* non-crystalline Al₂O₃-HfO₂ (molar ratio 37:63): r2SCAN meta-GGA (remark: a learned potential made the glass) static dielectric constant ε_0 13.756
* amorphous Sn43In28Zn17Ga12 oxide: r2SCAN meta-GGA (remark: a learned potential made the glass) static dielectric constant ε_0 15.542
* non-crystalline Se₉₄As₆: r2SCAN meta-GGA (remark: a learned potential made the glass) static dielectric constant ε_0 8.780
* non-crystalline TiO₂-Ta₂O₅-BaO (molar ratio 71:18.3:10.7): r2SCAN meta-GGA (remark: a learned potential made the glass) static dielectric constant ε_0 23.716
* non-crystalline Al₂O₃-Y₂O₃ (37 mol% Y₂O₃, balance Al₂O₃): r2SCAN meta-GGA (remark: a learned potential made the glass) static dielectric constant ε_0 13.477
* non-crystalline Al₂O₃-HfO₂-ZrO₂-TiO₂ (molar ratio 35.1:32.4:21.6:10.8): r2SCAN meta-GGA (remark: a learned potential made the glass) static dielectric constant ε_0 15.261
* non-crystalline Ta₂O₅-Y₂O₃-HfO₂ (molar ratio 68.5:11.7:19.8): r2SCAN meta-GGA (remark: a learned potential made the glass) static dielectric constant ε_0 18.134
* non-crystalline Ta₂O₅-TiO₂ (molar ratio 85.2:14.8): r2SCAN meta-GGA (remark: a learned potential made the glass) static dielectric constant ε_0 18.714
* amorphous Ta48Si23Hf20Al9 oxide: r2SCAN meta-GGA (remark: a learned potential made the glass) static dielectric constant ε_0 12.068
* non-crystalline Si₀.₅₉Zr₀.₂₂Al₀.₁₉O₀.₆N₀.₈₇: r2SCAN meta-GGA (remark: a learned potential made the glass) static dielectric constant ε_0 11.735
* non-crystalline Ta₂O₅-TiO₂ (molar ratio 33.3:66.7): r2SCAN meta-GGA (remark: a learned potential made the glass) static dielectric constant ε_0 24.884
* non-crystalline Te₄₀Si₃₈Ge₂₂: r2SCAN meta-GGA (remark: a learned potential made the glass) static dielectric constant ε_0 16.299
* non-crystalline Si₀.₆₂B₀.₂₈Ca₀.₁O₀.₅₇N₀.₇₉: r2SCAN meta-GGA (remark: a learned potential made the glass) static dielectric constant ε_0 6.951
* non-crystalline Y₂O₃-Lu₂O₃ (36 mol% Lu₂O₃, balance Y₂O₃): r2SCAN meta-GGA (remark: a learned potential made the glass) static dielectric constant ε_0 17.387
* non-crystalline ZrO₂-Ta₂O₅ (molar ratio 75.8:24.2): r2SCAN meta-GGA (remark: a learned potential made the glass) static dielectric constant ε_0 22.282
* non-crystalline Se₅₃Ge₃₀S₁₇: r2SCAN meta-GGA (remark: a learned potential made the glass) static dielectric constant ε_0 8.010
* amorphous Si85Mg9Al6 oxide: r2SCAN meta-GGA (remark: a learned potential made the glass) static dielectric constant ε_0 4.336
* non-crystalline Te₅₂Si₂₁Se₁₉Ge₈: r2SCAN meta-GGA (remark: a learned potential made the glass) static dielectric constant ε_0 13.731
* non-crystalline ZrO₂-TiO₂ (39 mol% TiO₂, balance ZrO₂): r2SCAN meta-GGA (remark: a learned potential made the glass) static dielectric constant ε_0 25.044
* non-crystalline SiO₂-GeO₂-CaO (molar ratio 57:29:14): r2SCAN meta-GGA (remark: a learned potential made the glass) static dielectric constant ε_0 5.878
* amorphous Hf75Si17La8 oxide: r2SCAN meta-GGA (remark: a learned potential made the glass) static dielectric constant ε_0 16.041
* amorphous Si62B38 oxynitride with 54% N: r2SCAN meta-GGA (remark: a learned potential made the glass) static dielectric constant ε_0 5.749
* non-crystalline Al₂O₃-Li₂O-SiO₂-P₂O₅ (molar ratio 44.2:22.1:23:10.6): r2SCAN meta-GGA (remark: a learned potential made the glass) static dielectric constant ε_0 7.234
* non-crystalline ZrO₂-TiO₂-Al₂O₃ (molar ratio 42.4:40:17.6): r2SCAN meta-GGA (remark: a learned potential made the glass) static dielectric constant ε_0 19.953
* non-crystalline Y₂O₃-ZrO₂-Al₂O₃ (molar ratio 44:40:16): r2SCAN meta-GGA (remark: a learned potential made the glass) static dielectric constant ε_0 17.241
* non-crystalline Si₀.₉Zr₀.₁O₁.₄₅N₀.₃₆: r2SCAN meta-GGA (remark: a learned potential made the glass) static dielectric constant ε_0 5.749
* non-crystalline SiO₂-TiO₂-Nb₂O₅ (molar ratio 43.8:37.9:18.3): r2SCAN meta-GGA (remark: a learned potential made the glass) static dielectric constant ε_0 15.049
* amorphous Si77Ge18Al5 oxide: r2SCAN meta-GGA (remark: a learned potential made the glass) static dielectric constant ε_0 4.273
* non-crystalline Al₀.₇Mg₀.₃O₁.₁₈N₀.₁₂: r2SCAN meta-GGA (remark: a learned potential made the glass) static dielectric constant ε_0 8.841
* non-crystalline SiO₂-GeO₂-Al₂O₃-ZnO (molar ratio 77.1:10.4:4.2:8.3): r2SCAN meta-GGA (remark: a learned potential made the glass) static dielectric constant ε_0 4.501
* non-crystalline Ga₂O₃-SnO₂ (molar ratio 46:54): r2SCAN meta-GGA (remark: a learned potential made the glass) static dielectric constant ε_0 13.072
* non-crystalline ZrO₂-Al₂O₃ (molar ratio 77.3:22.7): r2SCAN meta-GGA (remark: a learned potential made the glass) static dielectric constant ε_0 18.253